Computed values

formula & method & remark & result \\
\hline
amorphous Si57B43 oxide & r2SCAN+rVV10 & a learned potential made the glass & density 2.032 g/cm³; Young's modulus 43.5 GPa; mean coordination of the cations 3.56; mean bond length 1.527 Å; formation energy -2.79 eV/atom \\
amorphous silicon yttrium oxynitride (Si₀.₆₁Y₀.₃₉O₀.₆₈₈N₀.₇₄₅) & r2SCAN+rVV10 & a learned potential made the glass & density 3.884 g/cm³; Young's modulus 131 GPa; mean coordination of the cations 4.95; mean bond length 2.046 Å; formation energy -2.32 eV/atom \\
amorphous Hf₀.₅Sr₀.₂₇Ba₀.₁₈Si₀.₀₅O₁.₅₅ & r2SCAN+rVV10 & a learned potential made the glass & density 6.744 g/cm³; Young's modulus 82.5 GPa; mean coordination of the cations 6.16; mean bond length 2.353 Å; formation energy -3.51 eV/atom \\
amorphous Nb73La20Si7 oxide & r2SCAN+rVV10 & a learned potential made the glass & density 4.741 g/cm³; Young's modulus 68.5 GPa; mean coordination of the cations 5.85; mean bond length 2.084 Å; formation energy -3.05 eV/atom \\
amorphous yttrium silicon oxynitride (Y₀.₈Si₀.₂O₁.₃₂₈N₀.₁₈₁) & r2SCAN+rVV10 & a learned potential made the glass & density 4.746 g/cm³; Young's modulus 111 GPa; mean coordination of the cations 5.76; mean bond length 2.220 Å; formation energy -3.41 eV/atom \\
amorphous Zr₀.₅₃Ni₀.₂₄N₀.₂₃ & r2SCAN & a learned potential made the glass & density 7.008 g/cm³; mean coordination 10.7; mean bond length 2.809 Å; formation energy -0.882 eV/atom \\
amorphous silicon calcium oxynitride (Si₀.₈₆Ca₀.₁₄O₀.₅₈₉N₀.₈₄₇) & r2SCAN+rVV10 & a learned potential made the glass & density 2.813 g/cm³; Young's modulus 152 GPa; mean coordination of the cations 4.28; mean bond length 1.856 Å; formation energy -1.85 eV/atom \\
amorphous Si65Y35 oxynitride with 54% N & r2SCAN+rVV10 & a learned potential made the glass & density 3.793 g/cm³; Young's modulus 135 GPa; mean coordination of the cations 4.80; mean bond length 2.009 Å; formation energy -2.23 eV/atom \\
amorphous Hf89Al11 oxide & r2SCAN+rVV10 & a learned potential made the glass & density 8.894 g/cm³; Young's modulus 141 GPa; mean coordination of the cations 6.18; mean bond length 2.079 Å; formation energy -3.67 eV/atom \\
amorphous Se₀.₆₄Ge₀.₃₆ & r2SCAN+rVV10 & a learned potential made the glass & density 4.201 g/cm³; Young's modulus 17.4 GPa; mean coordination 2.71; mean bond length 2.386 Å; formation energy -0.198 eV/atom \\
amorphous Ta₀.₃₁Te₀.₆₉O₂.₁₆ & r2SCAN+rVV10 & a learned potential made the glass & density 6.161 g/cm³; Young's modulus 56.3 GPa; mean coordination of the cations 4.58; mean bond length 1.958 Å; formation energy -1.76 eV/atom \\
amorphous Zr69Sr18Ti13 oxide & r2SCAN+rVV10 & a learned potential made the glass & density 5.058 g/cm³; Young's modulus 115 GPa; mean coordination of the cations 6.37; mean bond length 2.201 Å; formation energy -3.58 eV/atom \\
amorphous Zn63Ga37 oxide & r2SCAN+rVV10 & a learned potential made the glass & density 5.289 g/cm³; Young's modulus 89.6 GPa; mean coordination of the cations 4.21; mean bond length 1.940 Å; formation energy -1.73 eV/atom \\
amorphous Si₀.₇₂Ba₀.₂₈O₁.₇₂ & r2SCAN+rVV10 & a learned potential made the glass & density 3.474 g/cm³; Young's modulus 58.6 GPa; mean coordination of the cations 5.00; mean bond length 2.137 Å; formation energy -3.10 eV/atom \\
amorphous Co₀.₅₆Ni₀.₂₃B₀.₂₁ & r2SCAN & a learned potential made the glass & density 8.357 g/cm³; mean coordination 12.1; mean bond length 2.386 Å; formation energy 0.0173 eV/atom \\
amorphous Al65Pb25Si10 oxide & r2SCAN+rVV10 & a learned potential made the glass & density 4.700 g/cm³; Young's modulus 79.2 GPa; mean coordination of the cations 4.48; mean bond length 1.982 Å; formation energy -2.79 eV/atom \\
amorphous Si64Mg27Ca9 oxynitride with 23% N & r2SCAN+rVV10 & a learned potential made the glass & density 2.780 g/cm³; Young's modulus 110 GPa; mean coordination of the cations 4.38; mean bond length 1.881 Å; formation energy -2.55 eV/atom \\
amorphous Te₀.₃₂Sb₀.₂₉S₀.₂₉Se₀.₁ & r2SCAN+rVV10 & a learned potential made the glass & density 4.952 g/cm³; Young's modulus 18.8 GPa; mean bond length 2.635 Å; formation energy -0.0898 eV/atom \\
amorphous Si82Na12Ca6 oxide & r2SCAN+rVV10 & a learned potential made the glass & density 2.359 g/cm³; Young's modulus 63.2 GPa; mean coordination of the cations 4.22; mean bond length 1.793 Å; formation energy -2.94 eV/atom \\
amorphous Al59Si41 oxide & a learned potential & - & density 2.581 g/cm³; number density 76.86 atoms/nm³; mean coordination of the cations 4.20 \\
amorphous Co69B31 & r2SCAN & a learned potential made the glass & density 8.045 g/cm³; mean coordination 11.9; mean bond length 2.345 Å; formation energy -0.0132 eV/atom \\
amorphous silicon magnesium tantalum oxynitride (Si₀.₄₂Mg₀.₃₈Ta₀.₂O₁.₁₆₇N₀.₃₆₉) & a learned potential & - & density 4.137 g/cm³; number density 77.90 atoms/nm³; mean coordination of the cations 4.571 \\
amorphous Si81B11Sr8 oxide & r2SCAN+rVV10 & a learned potential made the glass & density 2.392 g/cm³; Young's modulus 57.2 GPa; mean coordination of the cations 4.12; mean bond length 1.733 Å; formation energy -2.94 eV/atom \\
amorphous Al₀.₅₆Hf₀.₄₄O₁.₇₂ & r2SCAN+rVV10 & a learned potential made the glass & density 6.505 g/cm³; Young's modulus 154 GPa; mean coordination of the cations 5.44; mean bond length 1.964 Å; formation energy -3.47 eV/atom \\
amorphous Si oxynitride with 18% N & r2SCAN+rVV10 & a learned potential made the glass & density 2.419 g/cm³; Young's modulus 97.5 GPa; mean coordination of the cations 3.98; mean bond length 1.648 Å; formation energy -2.54 eV/atom \\
amorphous GaZnInOx (Ga:Zn:In = 39:35:26) & r2SCAN+rVV10 & a learned potential made the glass & density 5.822 g/cm³; Young's modulus 108 GPa; mean coordination of the cations 4.74; mean bond length 2.008 Å; formation energy -1.80 eV/atom \\
amorphous hafnium aluminum zirconium lanthanum oxynitride (Hf₀.₄₂Al₀.₂₉Zr₀.₂La₀.₀₉O₁.₆₇₈N₀.₀₈₈) & r2SCAN+rVV10 & a learned potential made the glass & density 6.817 g/cm³; Young's modulus 138 GPa; mean coordination of the cations 5.81; mean bond length 2.086 Å; formation energy -3.48 eV/atom \\
amorphous Zn55Ga32In13 oxide & r2SCAN+rVV10 & a learned potential made the glass & density 5.617 g/cm³; Young's modulus 96.0 GPa; mean coordination of the cations 4.45; mean bond length 1.977 Å; formation energy -1.74 eV/atom \\
amorphous aluminum barium hafnium lanthanum oxynitride (Al₀.₅Ba₀.₂₄Hf₀.₁₈La₀.₀₈O₁.₀₃₃N₀.₂₉₁) & r2SCAN+rVV10 & a learned potential made the glass & density 5.258 g/cm³; Young's modulus 87.5 GPa; mean coordination of the cations 5.25; mean bond length 2.254 Å; formation energy -2.89 eV/atom \\
amorphous Sb₀.₅₆S₀.₃₆Ge₀.₀₈ & r2SCAN+rVV10 & a learned potential made the glass & density 4.907 g/cm³; Young's modulus 28.2 GPa; mean coordination 2.77; mean bond length 2.642 Å; formation energy -0.0598 eV/atom \\
amorphous silicon aluminum boron oxynitride (Si₀.₇₂Al₀.₁₇B₀.₁₁O₀.₉₁₁N₀.₆₃₃) & r2SCAN+rVV10 & a learned potential made the glass & density 2.642 g/cm³; Young's modulus 132 GPa; mean coordination of the cations 3.90; mean bond length 1.684 Å; formation energy -2.08 eV/atom \\
amorphous Si39Mg34Al27 oxide & r2SCAN+rVV10 & a learned potential made the glass & density 2.862 g/cm³; Young's modulus 110 GPa; mean coordination of the cations 4.43; mean bond length 1.827 Å; formation energy -3.05 eV/atom \\